formula & theory & remark & result \\
\hline
crystalline Cr3W on amorphous Al2O3 & r2SCAN with HSE06 band edges & a learned potential made the glass; doubtful & hole barrier 4.096 eV \\
2D heterostructure InSe/HfNI & r2SCAN+rVV10 with HSE06 band edges & - & electron barrier from the lower sheet into the upper -0.180 eV \\
film of cubic LaAlO3(110) on cubic TiN(100) & r2SCAN+rVV10 & an idealized interface; this method failed its lab check & inverse interface capacitance with frozen ions 0.2 m²/F; added equivalent oxide thickness with frozen ions 0.1 Å \\
P-3m1 PtSe2(0001) on Cmcm CaAg(001) & r2SCAN+rVV10 & - & work of separation 1.28 J/m²; shortest distance across 2.64 Å; contact potential 1.80 eV \\
GaSb–InSb0.125As0.875 heterointerface on InAs(001) & HSE06 with spin–orbit coupling & - & electron barrier from the first layer into the second -0.896 eV; hole barrier from the first layer into the second 0.422 eV; theoretical first layer's gap 0.610 eV; theoretical second layer's gap 0.136 eV \\
BaZr0.25Ge0.75O3/PbHf0.25Ti0.75O3 on BaZr0.25Ge0.75O3(001) & a dielectric-dependent hybrid with spin–orbit coupling & this method failed a lab check: barrier for electrons & electron barrier from the first layer into the second -0.180 eV \\
film of tetragonal Ba2TiSi2O8(100) on cubic BN(111)B & r2SCAN+rVV10 & - & work of separation 2.67 J/m²; shortest distance across 1.38 Å; interface dipole -2.80 eV \\
P41212 TeO2(110) on F-43m AlP(111)A & r2SCAN+rVV10 & - & work of separation 1.34 J/m²; shortest distance across 1.70 Å; interface dipole -0.50 eV \\